Relaxed structures from a DFT study of B on Ga's site at the Ga core of the 30° Shockley partial in GaAs (F-43m)

They can include metastable forms and reference structures, such as a clean host or a free molecule. Learned potentials proposed many of the starting structures, and made any amorphous part.

The defect in the dipole's cell (As288BGa287, charge -2), relaxed in r2SCAN:
576
Lattice="21.4436 -19.6645 0.9696 20.3312 19.6645 -0.8532 0 0 16.0337" pbc="T T T"
As 12.493 9.407 -0.369
Ga 28.734 10.23 -0.284
As 17.193 6.131 -0.193
As 24.154 6.126 -0.156
Ga 19.512 6.942 -0.158
Ga 26.459 6.944 -0.206
As 19.49 9.397 -0.167
As 26.433 9.393 -0.207
Ga 14.825 10.219 -0.24
Ga 21.808 10.213 -0.158
As 14.853 12.682 -0.21
As 21.813 12.667 -0.119
Ga 17.185 13.491 -0.133
Ga 24.128 13.49 -0.144
As 24.158 15.942 -0.066
Ga 15.158 0.391 0.031
As 17.243 15.946 -0.046
Ga 19.575 16.776 -0.013
As 12.894 -0.439 0.061
Ga 26.878 -2.847 0.237
Ga 12.954 -2.894 0.263
As 31.617 -3.576 0.385
Ga 10.733 -6.256 0.472
Ga 31.618 -6.061 0.489
As 10.718 -3.849 0.474
As 8.402 -7.003 0.605
Ga 6.133 -2.876 0.743
Ga 33.925 -2.733 0.891
As 6.211 -0.412 0.935
Ga 3.953 0.418 0.98
As 41.185 -0.424 1.11
Ga 38.904 0.414 1.16
As 4.225 2.875 1.215
Ga 6.594 3.666 1.289
As 33.923 -0.252 1.414
As 6.641 6.135 1.375
Ga 34.448 3.678 1.538
As 34.502 6.134 1.548
Ga 8.986 6.927 1.545
Ga 11.329 10.257 1.607
As 32.178 2.747 1.748
As 11.414 2.793 1.671
As 13.685 6.123 1.71
Ga 29.915 6.987 1.665
As 29.899 9.425 1.694
Ga 13.727 3.658 1.782
Ga 27.676 3.686 1.845
As 27.623 6.139 1.788
Ga 16.01 6.943 1.796
Ga 22.992 6.94 1.849
As 15.998 9.404 1.778
As 22.964 9.392 1.843
Ga 18.324 10.216 1.835
Ga 25.274 10.209 1.806
As 25.269 12.656 1.843
As 9.512 -0.614 1.948
As 18.433 2.856 1.896
As 25.382 2.858 1.903
Ga 20.742 3.671 1.909
As 20.68 6.125 1.855
As 18.339 12.673 1.874
Ga 20.662 13.49 1.895
As 23.235 -0.418 2.039
As 30.316 -0.248 1.991
Ga 11.701 0.357 2.044
Ga 18.582 0.404 2.042
Ga 25.537 0.406 2.001
As 20.708 15.945 1.981
Ga 23.029 16.779 1.964
As 16.293 -0.419 2.071
As 18.727 -16.787 2.216
Ga 21.042 -15.956 2.183
As 21.049 -3.687 2.182
Ga 16.403 -2.872 2.197
Ga 23.361 -2.869 2.184
As 21.11 -13.498 2.256
Ga 16.479 -12.699 2.318
Ga 23.434 -12.678 2.266
As 16.496 -10.242 2.335
As 23.461 -10.217 2.289
Ga 18.806 -9.416 2.29
Ga 25.789 -9.395 2.334
As 18.791 -6.961 2.268
As 25.793 -6.93 2.303
Ga 14.159 -6.154 2.336
Ga 21.103 -6.141 2.252
As 14.113 -3.704 2.272
As 28.105 -3.615 2.28
Ga 30.438 -2.725 2.331
B 32.165 0.697 2.317
Ga 28.124 -6.089 2.372
As 30.451 -10.256 2.475
Ga 11.884 -9.446 2.457
As 11.872 -7.012 2.477
As 32.793 -6.928 2.525
Ga 9.556 -2.966 2.462
Ga 7.245 -6.193 2.63
Ga 35.13 -6.129 2.743
As 7.255 -3.757 2.699
As 35.179 -3.664 2.827
Ga 37.54 -2.885 2.935
Ga 7.533 0.381 2.933
As 2.812 -0.42 2.975
Ga 0.532 0.418 3.035
As 37.754 -0.432 3.138
Ga 35.48 0.383 3.254
As 7.787 2.83 3.299
As 35.633 2.859 3.484
Ga 10.164 3.587 3.599
As 10.162 6.077 3.582
Ga 33.379 6.989 3.561
As 12.494 9.41 3.64
Ga 31.079 3.818 3.679
As 31.059 6.234 3.663
Ga 12.49 6.931 3.688
Ga 28.744 10.222 3.722
As 14.931 2.847 3.827
As 28.826 2.879 3.844
As 17.19 6.128 3.817
Ga 26.465 6.954 3.798
As 19.49 9.396 3.841
As 26.435 9.401 3.8
Ga 14.823 10.23 3.767
As 14.842 12.698 3.795
As 21.916 2.855 3.925
Ga 17.247 3.67 3.88
Ga 24.217 3.674 3.901
As 24.159 6.127 3.851
Ga 19.509 6.941 3.852
Ga 21.808 10.214 3.851
As 21.816 12.669 3.889
Ga 17.177 13.495 3.88
Ga 24.132 13.491 3.865
As 24.172 15.945 3.941
As 19.769 -0.416 4.049
As 26.675 -0.41 4.031
Ga 22.064 0.403 4.031
Ga 28.963 0.407 3.961
As 17.228 15.951 3.975
Ga 19.561 16.778 4
As 12.807 -0.443 4.107
Ga 15.097 0.395 4.054
As 22.181 -16.783 4.18
Ga 17.589 -15.958 4.239
Ga 24.518 -15.959 4.193
As 17.577 -3.69 4.203
As 24.546 -3.683 4.21
Ga 19.876 -2.868 4.173
Ga 26.863 -2.853 4.244
As 17.643 -13.504 4.303
As 24.588 -13.499 4.272
Ga 19.955 -12.681 4.267
Ga 26.925 -12.691 4.337
As 19.972 -10.225 4.291
Ga 15.349 -9.411 4.346
Ga 22.289 -9.407 4.289
As 15.329 -6.964 4.33
As 22.276 -6.952 4.265
Ga 17.631 -6.141 4.271
Ga 24.597 -6.136 4.289
Ga 12.944 -2.892 4.275
As 13.049 -10.243 4.437
As 26.955 -10.223 4.351
As 29.304 -6.925 4.401
As 31.676 -3.582 4.395
Ga 29.288 -9.404 4.452
Ga 10.702 -6.174 4.484
Ga 31.633 -6.064 4.493
As 10.665 -3.729 4.489
Ga 32.288 0.665 4.539
As 8.399 -7.001 4.613
Ga 6.161 -2.898 4.746
Ga 34.046 -2.842 4.851
As 6.306 -0.434 4.901
Ga 4.023 0.412 4.969
As 41.133 -0.421 5.135
As 34.333 -0.425 5.247
Ga 38.841 0.413 5.202
As 4.238 2.872 5.218
Ga 6.6 3.67 5.291
As 6.644 6.137 5.378
Ga 34.498 3.757 5.482
As 34.536 6.193 5.544
As 32.235 2.919 5.594
Ga 8.989 6.925 5.552
Ga 11.327 10.256 5.618
As 11.393 2.796 5.678
As 13.68 6.117 5.721
Ga 29.914 6.987 5.701
As 29.9 9.425 5.713
Ga 13.72 3.649 5.795
Ga 27.66 3.697 5.829
As 27.618 6.147 5.798
Ga 16.006 6.941 5.804
As 15.996 9.403 5.783
Ga 18.323 10.213 5.843
Ga 25.274 10.207 5.817
As 30.321 -0.318 5.897
As 18.437 2.857 5.905
As 25.373 2.859 5.913
Ga 20.745 3.672 5.918
As 20.682 6.126 5.863
Ga 22.993 6.939 5.856
As 22.963 9.391 5.851
As 18.34 12.669 5.879
As 25.266 12.654 5.856
Ga 20.663 13.49 5.902
Ga 18.594 0.405 6.034
Ga 25.511 0.406 6.025
As 20.712 15.945 5.983
Ga 23.033 16.781 5.967
As 16.309 -0.421 6.054
As 23.218 -0.418 6.056
Ga 11.589 0.36 6.085
As 18.715 -16.789 6.23
Ga 21.034 -15.96 6.197
As 21.048 -3.684 6.192
Ga 16.406 -2.873 6.198
Ga 23.358 -2.869 6.193
As 21.104 -13.502 6.265
Ga 16.506 -12.665 6.32
Ga 23.428 -12.68 6.276
As 16.508 -10.218 6.343
As 23.455 -10.221 6.297
Ga 18.816 -9.403 6.299
Ga 25.783 -9.405 6.343
As 18.795 -6.952 6.279
As 25.783 -6.944 6.309
Ga 14.163 -6.156 6.338
Ga 21.105 -6.137 6.261
As 14.117 -3.707 6.274
As 28.088 -3.648 6.278
Ga 30.409 -2.752 6.294
Ga 11.884 -9.447 6.45
Ga 28.112 -6.111 6.377
As 30.451 -10.257 6.483
As 11.873 -7.013 6.451
As 32.79 -6.93 6.54
Ga 7.242 -6.199 6.643
Ga 9.54 -2.973 6.558
As 7.241 -3.764 6.727
Ga 35.128 -6.143 6.772
As 35.172 -3.683 6.88
Ga 37.519 -2.873 6.96
As 9.572 -0.606 7.015
As 2.836 -0.418 6.953
Ga 0.555 0.417 7.016
Ga 7.392 0.393 6.966
As 37.658 -0.41 7.195
Ga 35.359 0.46 7.32
As 7.761 2.831 7.309
As 35.586 2.911 7.481
Ga 10.153 3.576 7.616
Ga 31.095 3.693 7.644
As 10.156 6.07 7.594
Ga 33.378 6.985 7.568
As 12.492 9.406 7.649
As 31.082 6.152 7.666
Ga 12.485 6.928 7.697
Ga 28.736 10.227 7.731
As 14.94 2.844 7.836
As 28.814 2.883 7.826
As 17.192 6.134 7.825
Ga 26.461 6.946 7.811
As 26.433 9.394 7.81
Ga 14.825 10.218 7.778
As 14.85 12.68 7.809
Ga 29.031 0.441 7.863
As 21.915 2.853 7.936
Ga 17.249 3.676 7.887
Ga 24.217 3.674 7.913
As 24.155 6.126 7.861
Ga 19.512 6.943 7.861
As 19.489 9.399 7.852
Ga 21.807 10.214 7.861
As 21.811 12.669 7.9
Ga 17.182 13.491 7.885
Ga 24.126 13.49 7.875
As 26.723 -0.406 8.014
Ga 22.046 0.4 8.045
As 17.241 15.947 7.974
As 24.155 15.943 7.954
Ga 19.572 16.777 8.005
As 12.895 -0.439 8.079
As 19.749 -0.416 8.063
Ga 15.159 0.391 8.05
As 22.187 -16.785 8.185
Ga 17.571 -15.958 8.25
Ga 24.524 -15.962 8.198
As 17.569 -3.687 8.213
As 24.548 -3.682 8.216
Ga 19.871 -2.868 8.182
Ga 26.867 -2.854 8.241
As 17.639 -13.501 8.312
As 24.588 -13.502 8.277
Ga 19.952 -12.683 8.277
Ga 26.926 -12.698 8.345
As 19.972 -10.226 8.299
Ga 22.289 -9.408 8.298
As 15.321 -6.963 8.341
As 22.277 -6.953 8.273
Ga 17.625 -6.139 8.281
Ga 24.597 -6.137 8.296
Ga 12.955 -2.894 8.28
As 13.039 -10.237 8.446
As 26.953 -10.23 8.359
Ga 15.344 -9.412 8.357
As 29.296 -6.933 8.41
As 31.64 -3.577 8.396
Ga 29.286 -9.409 8.461
Ga 10.735 -6.256 8.489
Ga 31.623 -6.06 8.503
As 10.719 -3.85 8.491
As 8.404 -7.005 8.621
Ga 6.131 -2.878 8.762
Ga 33.993 -2.807 8.879
As 6.206 -0.413 8.954
Ga 3.946 0.417 9
As 41.176 -0.423 9.126
Ga 38.893 0.414 9.178
As 4.222 2.873 9.233
As 34.159 -0.367 9.303
Ga 6.591 3.664 9.307
As 6.639 6.133 9.393
Ga 34.484 3.747 9.529
As 34.529 6.186 9.558
Ga 8.985 6.925 9.562
Ga 11.326 10.256 9.625
As 11.414 2.793 9.688
As 32.187 2.988 9.683
As 13.685 6.124 9.728
Ga 29.919 6.983 9.681
As 29.902 9.422 9.709
Ga 13.727 3.658 9.799
As 27.627 6.133 9.803
Ga 16.009 6.946 9.815
As 15.996 9.408 9.799
Ga 25.277 10.208 9.825
As 30.043 -0.407 9.947
As 18.435 2.856 9.914
As 25.387 2.856 9.918
Ga 20.744 3.67 9.928
Ga 27.684 3.678 9.858
As 20.683 6.124 9.873
Ga 22.995 6.938 9.868
As 22.966 9.391 9.86
Ga 18.322 10.218 9.853
As 18.335 12.675 9.894
As 25.27 12.655 9.861
Ga 20.658 13.493 9.914
As 9.512 -0.616 9.969
Ga 25.534 0.404 10.01
As 20.703 15.948 10.002
Ga 23.024 16.78 9.983
As 16.299 -0.418 10.089
As 23.233 -0.419 10.053
Ga 11.702 0.356 10.061
Ga 18.589 0.404 10.061
As 18.717 -16.788 10.231
Ga 21.034 -15.961 10.201
As 21.049 -3.685 10.198
Ga 16.406 -2.871 10.215
Ga 23.36 -2.87 10.199
As 21.105 -13.504 10.272
Ga 16.5 -12.669 10.332
Ga 23.428 -12.687 10.283
As 23.451 -10.228 10.306
Ga 18.815 -9.405 10.306
As 18.795 -6.953 10.285
As 25.77 -6.957 10.319
Ga 21.105 -6.137 10.268
As 14.115 -3.703 10.29
As 28.053 -3.677 10.291
Ga 30.373 -2.818 10.324
As 16.506 -10.22 10.351
Ga 25.777 -9.415 10.35
Ga 14.161 -6.153 10.353
Ga 28.094 -6.134 10.387
Ga 32.167 0.649 10.382
As 30.448 -10.259 10.492
Ga 11.886 -9.445 10.475
As 11.873 -7.012 10.495
As 32.79 -6.93 10.544
Ga 9.556 -2.969 10.48
Ga 7.248 -6.199 10.649
As 7.256 -3.762 10.717
Ga 35.131 -6.146 10.773
As 35.181 -3.689 10.865
Ga 7.531 0.381 10.95
Ga 37.537 -2.89 10.961
As 2.799 -0.419 10.995
Ga 0.515 0.417 11.059
As 37.772 -0.438 11.177
Ga 35.497 0.368 11.278
As 7.786 2.829 11.316
As 35.609 2.854 11.486
Ga 10.164 3.587 11.616
As 10.161 6.077 11.599
Ga 33.384 6.992 11.582
Ga 31.083 3.843 11.703
As 31.056 6.255 11.697
Ga 12.489 6.932 11.706
As 12.493 9.412 11.659
Ga 28.751 10.208 11.746
As 14.931 2.846 11.844
As 17.19 6.127 11.833
Ga 26.472 6.948 11.817
As 26.439 9.396 11.817
Ga 14.821 10.232 11.793
As 14.838 12.7 11.831
As 21.922 2.853 11.943
As 28.841 2.861 11.852
Ga 17.247 3.67 11.897
Ga 24.225 3.668 11.921
As 24.166 6.123 11.869
Ga 19.51 6.94 11.869
As 19.49 9.396 11.858
Ga 21.808 10.213 11.867
As 21.816 12.668 11.905
Ga 17.174 13.497 11.903
Ga 24.133 13.491 11.881
Ga 28.915 0.383 11.978
As 24.172 15.945 11.957
As 17.22 15.953 12.004
Ga 19.554 16.78 12.024
As 12.809 -0.444 12.123
As 19.779 -0.415 12.07
As 26.635 -0.422 12.063
Ga 15.099 0.394 12.07
Ga 22.078 0.402 12.056
As 22.173 -16.785 12.199
Ga 24.513 -15.962 12.211
As 17.579 -3.688 12.221
As 24.534 -3.692 12.228
Ga 19.88 -2.867 12.192
Ga 17.571 -15.965 12.256
As 17.64 -13.507 12.319
As 24.583 -13.503 12.29
Ga 19.951 -12.686 12.285
As 19.969 -10.229 12.308
Ga 22.285 -9.412 12.306
As 15.33 -6.961 12.349
As 22.27 -6.957 12.283
Ga 17.633 -6.139 12.289
Ga 24.589 -6.145 12.307
Ga 12.945 -2.893 12.292
Ga 26.85 -2.867 12.259
Ga 26.921 -12.695 12.355
As 26.951 -10.228 12.368
Ga 15.351 -9.408 12.365
As 29.297 -6.935 12.418
As 31.653 -3.583 12.407
As 13.052 -10.24 12.457
Ga 29.285 -9.411 12.471
Ga 10.704 -6.178 12.502
Ga 31.625 -6.065 12.51
As 10.666 -3.733 12.506
As 8.403 -7.011 12.632
Ga 6.161 -2.899 12.762
Ga 34.028 -2.845 12.878
As 6.304 -0.435 12.916
Ga 32.248 0.641 12.859
Ga 4.021 0.411 12.984
As 41.119 -0.419 13.17
As 4.238 2.872 13.234
As 34.359 -0.434 13.308
Ga 38.82 0.412 13.251
Ga 6.6 3.67 13.308
As 6.644 6.138 13.396
Ga 34.502 3.747 13.51
As 34.536 6.185 13.564
Ga 8.989 6.926 13.571
Ga 11.326 10.26 13.636
As 11.394 2.796 13.695
As 32.224 2.959 13.653
As 13.68 6.117 13.738
Ga 29.923 6.969 13.749
As 29.904 9.412 13.746
Ga 13.72 3.648 13.812
Ga 27.677 3.686 13.842
As 27.623 6.137 13.818
Ga 16.007 6.939 13.821
As 15.998 9.4 13.802
Ga 25.275 10.205 13.833
As 18.438 2.856 13.921
As 25.384 2.855 13.934
Ga 20.747 3.67 13.935
As 20.683 6.124 13.879
Ga 22.995 6.938 13.871
As 22.964 9.39 13.866
Ga 18.324 10.212 13.859
As 18.343 12.668 13.896
As 25.267 12.652 13.871
Ga 20.664 13.489 13.918
As 30.241 -0.348 13.951
As 20.714 15.944 14
Ga 23.035 16.781 13.983
As 16.31 -0.422 14.071
As 23.23 -0.418 14.091
Ga 11.591 0.36 14.1
Ga 18.596 0.404 14.051
Ga 25.529 0.404 14.075
Ga 21.025 -15.962 14.216
As 21.05 -3.684 14.212
Ga 16.407 -2.874 14.216
Ga 23.361 -2.869 14.216
As 18.701 -16.79 14.251
As 21.099 -13.504 14.284
Ga 16.504 -12.668 14.337
Ga 23.424 -12.683 14.294
As 23.452 -10.224 14.315
Ga 18.815 -9.405 14.317
As 18.795 -6.953 14.297
As 25.777 -6.948 14.327
Ga 21.105 -6.137 14.281
As 14.117 -3.709 14.292
As 28.071 -3.658 14.296
Ga 30.391 -2.778 14.319
As 16.507 -10.22 14.361
Ga 25.78 -9.409 14.36
Ga 14.163 -6.158 14.357
Ga 28.104 -6.119 14.392
As 30.45 -10.256 14.503
Ga 11.885 -9.452 14.472
As 11.874 -7.017 14.471
As 32.786 -6.924 14.558
Ga 9.54 -2.975 14.573
Ga 7.243 -6.2 14.658
As 7.242 -3.766 14.742
Ga 35.117 -6.119 14.805
As 35.143 -3.65 14.93
Ga 37.502 -2.865 14.988
As 9.572 -0.607 15.023
As 2.839 -0.418 14.97
Ga 0.56 0.417 15.036
Ga 7.394 0.394 14.98
As 37.614 -0.404 15.256
As 7.762 2.832 15.325
Ga 35.284 0.453 15.423
As 35.577 2.9 15.517
Ga 10.154 3.576 15.632
As 10.157 6.07 15.611
Ga 33.375 6.97 15.594
Ga 31.119 3.633 15.742
As 31.092 6.109 15.721
Ga 12.485 6.928 15.713
As 14.94 2.843 15.851
As 28.815 2.885 15.856
Ga 17.249 3.674 15.903
Ga 24.219 3.674 15.929
Ga 29.091 0.454 15.97
As 21.917 2.852 15.953
As 19.747 -0.417 16.082
As 26.772 -0.4 16.071
Ga 22.043 0.399 16.068
As 22.188 -16.785 16.2
Ga 24.524 -15.96 16.214
As 17.568 -3.69 16.231
As 24.556 -3.677 16.239
Ga 19.87 -2.87 16.201
Ga 17.566 -15.963 16.276
As 17.633 -13.506 16.332
As 24.589 -13.501 16.294
Ga 19.948 -12.684 16.297
As 19.971 -10.227 16.318
Ga 22.289 -9.407 16.317
As 22.28 -6.951 16.292
Ga 17.623 -6.143 16.299
Ga 24.602 -6.132 16.317
Ga 26.927 -12.696 16.363
As 26.953 -10.227 16.377
Ga 15.341 -9.419 16.376
As 15.32 -6.969 16.36
As 29.294 -6.928 16.427
As 13.038 -10.249 16.467
Ga 29.285 -9.406 16.48
